| compound | space group | case | theory | DOS near EF (about ±0.4 eV) [states/eV per atom] |
|---|---|---|---|---|
| PtPdSi | #38 | neutral Pd-on-Pt antisite defect (4-fold site), 36-atom supercell | GGA-PBEsol | 0.205 |
| SnGe7 | #38 | substitutional Al impurity at the Sn site, 1 out of 4 | GFN1-xTB (tight binding) | 0.126 |